Computed values

DFT-r2SCAN gives Zr4SiC2 [Cmcm] a lattice parameter a of 3.443 Å, a b of 11.25 Å, a cell parameter along the c axis of 11.71 Å, a ρ of 6.110 g/cc, a mean nearest-neighbor separation of 2.361 Å and an average distance from Zr to its 2 nearest neighbors of 2.334 Å.

DFT-r2SCAN predicts that a cadmium-for-zinc substitution (Cd_Zn) in ZnSiO₃ ilmenite (site fraction 1/8) has a lattice parameter a of 4.768 Å, a cell parameter along the c axis of 13.96 Å, an average nearest-neighbor distance at the 3-coordinate dopant site of 2.120 Å and a relative change in volume per atom of 2.176 %.

DFT-r2SCAN predicts that Zn substituting for Al in ScRhGaAl4 [P4/mmm] (1 in 16) has a lattice parameter a of 4.182 Å, a cell parameter along the c axis of 6.691 Å, an average nearest-neighbor distance at the 11-coordinate dopant site of 2.810 Å and a relative change in volume per atom of -0.159 %.

DFT-r2SCAN predicts that monoclinic Ba₄PdSeI₂ [P2/m] has a lattice parameter a of 8.287 Å, a b of 4.675 Å and a cell parameter along the c axis of 8.767 Å.

DFT-r2SCAN gives an arsenic-for-germanium substitution (As_Ge) (next to 4 Sn) in orthorhombic ordered Si₀.₅Ge₀.₂Sn₀.₃ [Imm2] (site fraction 1/6) a lattice parameter a of 4.126 Å, a b of 4.119 Å, a cell parameter along the c axis of 29.17 Å, an average nearest-neighbor distance at the 4-coordinate dopant site of 2.664 Å and a relative change in volume per atom of 0.170 %.

r²SCAN+D3(BJ) predicts that W6PCl17 [Imm2] has a lattice parameter a of 6.764 Å, a b of 15.80 Å and a cell parameter along the c axis of 10.11 Å.

DFT-PBEsol gives RuIrCo3 [Imm2] a lattice parameter a of 2.574 Å, a b of 3.542 Å, a cell parameter along the c axis of 12.69 Å, a ρ of 13.49 g/cc, a mean nearest-neighbor separation of 2.500 Å and a shortest interatomic contact of 2.485 Å.

DFT-r2SCAN predicts that tetragonal WPt₈ [I4/mmm] has a lattice parameter a of 8.395 Å, a cell parameter along the c axis of 3.914 Å, a ρ of 21.01 g/cc, a mean nearest-neighbor separation of 2.730 Å and an average distance from Pt to its 12 nearest neighbors of 2.794 Å.

DFT-r2SCAN gives a platinum-for-ruthenium substitution (Pt_Ru) in hexagonal Mo₂Ru₃Ni₃ [P-6m2] (site fraction 1/9) a lattice parameter a of 5.361 Å, a cell parameter along the c axis of 4.174 Å, an average nearest-neighbor distance at the 12-coordinate dopant site of 2.660 Å and a relative change in volume per atom of 0.518 %.

DFT-r2SCAN predicts that Au substituting for Pd (8-fold site) in Sr3LaPd4 [P4/mmm] (1 in 16) has a lattice parameter a of 3.695 Å, a cell parameter along the c axis of 14.95 Å, an average nearest-neighbor distance at the 8-coordinate dopant site of 3.248 Å and a relative change in volume per atom of 0.460 %.

DFT-r2SCAN predicts that a phosphorus-for-carbon substitution (P_C) (site 4 of 5) in trigonal GeC [P3m1] (site fraction 1/15) has a lattice parameter a of 3.271 Å, a cell parameter along the c axis of 13.38 Å, an average nearest-neighbor distance at the 4-coordinate dopant site of 2.256 Å and a relative change in volume per atom of 3.870 %.

DFT-r2SCAN gives Pd substituting for Cu in La5CuBi3 [P63/mcm] (1 in 4) a lattice parameter a of 9.836 Å, a cell parameter along the c axis of 6.761 Å, an average nearest-neighbor distance at the 8-coordinate dopant site of 3.126 Å and a relative change in volume per atom of 0.096 %.

DFT-r2SCAN predicts that tetragonal ordered InAs₀.₅Sb₀.₅ [P4/nmm] has a lattice parameter a of 5.788 Å and a cell parameter along the c axis of 6.391 Å.

DFT-r2SCAN gives a tin-for-gallium substitution (Sn_Ga) in chalcopyrite AgGaSe₂ (site fraction 1/8) a lattice parameter a of 6.031 Å, a cell parameter along the c axis of 11.21 Å, an average nearest-neighbor distance at the 4-coordinate dopant site of 2.690 Å and a relative change in volume per atom of 2.439 %.

DFT-r2SCAN predicts that an arsenic-for-zinc substitution (As_Zn) in orthorhombic ZnGeO₃ [Pnma] (site fraction 1/8) has a lattice parameter a of 5.169 Å, a b of 7.367 Å, a cell parameter along the c axis of 5.026 Å, an average nearest-neighbor distance at the 4-coordinate dopant site of 2.069 Å and a relative change in volume per atom of 3.289 %.

DFT-PBEsol predicts that cubic LiTiFePt [F-43m] has a lattice parameter a of 5.880 Å.

DFT-PBEsol gives a (100) surface slab of Lu₂Ni₂In (thickness ≈ 7 Å) a lattice parameter a of 3.502 Å, a b of 7.193 Å, a mean nearest-neighbor separation of 2.576 Å and a geometric thickness (center to center of the outermost atoms) of 5.918 Å.

DFT-r2SCAN predicts that monoclinic IrPt₃Si₄ [Pm] has a lattice parameter a of 5.510 Å, a b of 3.595 Å, a cell parameter along the c axis of 5.990 Å and an interaxial angle β in the conventional cell of 90.36 deg.

DFT-r2SCAN predicts that Pt substituting for Ni in Mg2Ni3B [R-3m] (1 in 12) has a lattice parameter a of 4.873 Å, a cell parameter along the c axis of 10.27 Å, an average nearest-neighbor distance at the 12-coordinate dopant site of 2.580 Å and a relative change in volume per atom of 2.404 %.

DFT-HSE06 gives orthorhombic K₂LiSb [Cmcm] a lattice parameter a of 10.57 Å, a b of 8.630 Å, a cell parameter along the c axis of 6.268 Å, a ρ of 2.404 g/cc, a mean nearest-neighbor separation of 3.119 Å and an average distance from K to its 13 nearest neighbors of 3.873 Å.

DFT-r2SCAN gives tetragonal Sr₂PdIn₂Sn₄ [I4/mmm] a lattice parameter a of 7.075 Å and a cell parameter along the c axis of 9.831 Å.

DFT-r2SCAN gives a manganese-for-iridium substitution (Mn_Ir) in tetragonal MgIrGe [P4/nmm] (site fraction 1/8) a lattice parameter a of 4.064 Å, a cell parameter along the c axis of 6.206 Å, an average nearest-neighbor distance at the 12-coordinate dopant site of 2.741 Å and a relative change in volume per atom of -0.301 %.

DFT-r2SCAN predicts that an oxygen-for-carbon substitution (O_C) (site 1 of 2) in trigonal Zr₈Al₂C₃N₃ [P-3m1] (site fraction 1/9) has a lattice parameter a of 3.289 Å, a cell parameter along the c axis of 25.05 Å, an average nearest-neighbor distance at the 6-coordinate dopant site of 2.357 Å and a relative change in volume per atom of -0.569 %.

DFT-PBEsol gives cubic Pt₇Ni [Fm-3m] a lattice parameter a of 7.753 Å.